Within r²SCAN, an O vacancy near the interface of HfO2/SiO2 on Si(001) (model 2) (2.8 Å into the amorphous SiO2 from interface 3, the second interface of SiO2 with HfO2, at a site bonded to 2 Si) (remark: one site in one model; a metastable level in HSE06; the carrier is trapped on other atoms nearby; its rebonding leaves an atom further out short of a bond; the defect moves or rebonds away from this site; not converged with the cell's size; the same calculation in HSE06 missed its lab check) is found to have an E(+2/+1) − E_V, with E_V of Si of 0.37 eV.
a Si vacancy near the interface of Al2O3 on Si(001) (4.6 Å into the Si from interface 1, the upper (001) face of Si against Al2O3, at a site bonded to 4 Si) was studied in r²SCAN (remark: one site in one model; the defect moves or rebonds away from this site; a nearby site is lower; a lower state of another sort isn't counted; includes a wider rearrangement of the stack; not converged with the cell's size; the same calculation in HSE06 missed its lab check), where its E(0/-2) − E_V, with E_V of Si equals 0.56 eV.
Within HSE06, interstitial O near the interface of Hf0.5Zr0.5O2/SiO2 on Si(001) (1.5 Å into the amorphous SiO2 from interface 3, the second interface of SiO2 with Hf0.5Zr0.5O2, bonded to 1 O + 1 Si at charge 0, bonded to 2 Si at charge -2) (remark: one site in one model; one charge is only metastable; not converged with the cell's size; this method missed its lab check) is found to have an E(0/-2) − E_V, with E_V of Si of -0.76 eV, a separation of the Si conduction-band bottom from the 0/-2 charge-state transition level, E_CBM − ε of 1.88 eV, a thermodynamic transition level ε(0/-2) relative to the valence band maximum of amorphous Hf0.5Zr0.5O2 of 2.53 eV, a separation between the amorphous Hf0.5Zr0.5O2 conduction-band edge and the 0/-2 trap level, E_C − E_t of 2.78 eV, a thermodynamic transition level ε(0/-2) relative to the valence band maximum of amorphous SiO2 of 3.08 eV and a separation between the amorphous SiO2 conduction-band edge and the 0/-2 trap level, E_C − E_t of 4.39 eV.
Within r²SCAN, an O vacancy with added N near the interface of SiO2 on the (001) surface of Si (model 3) (0.4 Å into the amorphous SiO2 from interface 1) (remark: one site in one model; one charge is only metastable; the defect moves or rebonds away from this site; its rebonding leaves an atom further out short of a bond; the same calculation in HSE06 missed its lab check) is found to have an E(0/-1) − E_V, with E_V of Si of 1.07 eV.
interstitial H near the Si3N4/Si(111) interface (2.4 Å into the Si from interface 2, bonded to 1 Si at charge +1, bonded to 1 Si at charge -1) was studied in HSE06 (remark: one site in one model; a metastable level; this method missed its lab check), where its E(0/-1) − E_V, with E_V of Si equals 1.01 eV, its separation of the Si conduction-band bottom from the 0/-1 charge-state transition level, E_CBM − ε equals 0.12 eV, its thermodynamic transition level ε(0/-1) relative to the valence band maximum of amorphous Si3N4 equals 2.34 eV and its separation between the amorphous Si3N4 conduction-band edge and the 0/-1 trap level, E_C − E_t equals 2.10 eV.
Within HISS, (Si2O)≡Sb in place of (Si2O)≡Si• near the HfO2/Si(001) interface (0.6 Å into the Si from interface 2, the lower (001) face of Si against HfO2) (remark: one site in one model; one charge is only metastable; the same calculation in HSE06 missed its lab check) is found to have an E(0/-1) − E_V, with E_V of Si of 1.60 eV and an E(0/-2) − E_V, with E_V of Si of 1.50 eV.
Within r²SCAN, the nitrogen vacancy with added hydrogen near the interface between Si2N2O and (001) silicon (0.2 Å into the Si from interface 1) (remark: one site in one model; one charge is only metastable; the defect moves or rebonds away from this site; includes a wider rearrangement of the stack; the same calculation in HSE06 missed its lab check) is found to have an E(+1/0) − E_V, with E_V of Si of -0.78 eV.
interstitial H near the interfaces of the Si(001)/SiO2/ZrO2 stack (1.3 Å into the amorphous SiO2 from interface 1, the upper (001) face of Si against SiO2, bonded to 1 O at charge +1, bonded to 1 Si at charge -1) was studied in HSE06 (remark: one site in one model; its rebonding leaves an atom further out short of a bond; this method missed its lab check), where its E(+1/0) − E_V, with E_V of Si equals 0.52 eV, its separation of the Si conduction-band bottom from the +1/0 charge-state transition level, E_CBM − ε equals 0.61 eV, its thermodynamic transition level ε(+1/0) relative to the valence band maximum of amorphous SiO2 equals 4.38 eV, its separation between the amorphous SiO2 conduction-band edge and the +1/0 trap level, E_C − E_t equals 3.09 eV, its thermodynamic transition level ε(+1/0) relative to the valence band maximum of amorphous ZrO2 equals 3.61 eV and its separation between the amorphous ZrO2 conduction-band edge and the +1/0 trap level, E_C − E_t equals 1.45 eV.
Within HISS, W on Si's site near the interface of Si4O5N2 on Si(001) (1.4 Å into the amorphous Si4O5N2 from interface 2, at a site bonded to 1 N + 3 O) (remark: one site in one model; the same calculation in HSE06 missed its lab check) is found to have an E(+1/0) − E_V, with E_V of Si of 0.86 eV.